Simulation summary

r2SCAN gives the Ta₃Rh (221) surface (Pm3̄n, #223) a surface energy per unit area of 3.05 J m-2. r2SCAN+rVV10 predicts that Eu2CdZn (P4/mmm) has an incompressibility of 38 GPa. r2SCAN+rVV10 predicts that Ag₂BeSnTe₄ (I4̄2m, #121) has a volume of 29.8 A^3/atom. r2SCAN gives MgAgZn (Cmcm) a volume of 17.7 A^3/atom. r2SCAN gives the Ba₂Ti₆O₁₃ (201̄) surface (C2/m, #12) an adsorption energy of intact N₂ (r²SCAN) of -0.55 eV. r2SCAN predicts that SrNdCuS₃ (Pnma, #62) has an electron density-of-states effective mass of 0.73 m₀, a valence-band DOS effective mass of 1.94 m₀, a minimum energy separation to the next conduction band for states near the CBM of 0.25 eV, a smallest principal value of the conduction-band effective mass tensor of 0.37 m₀, a largest principal value of the conduction-band effective mass tensor of 1.05 m₀ and a magnitude of the exchange splitting of the conduction band edge of 0.00 eV. r2SCAN predicts that Bi₃Pt₃O₁₁ (Pn3̄, #201) has a volume of 12.2 A^3/atom. r2SCAN+rVV10 gives rock-salt MgS (Fm-3m) an E_b (hydrogenic donor) of 31.5 meV, a hydrogenic donor radius of 16.2 angstrom and a static dielectric constant for point-charge screening of 14.0.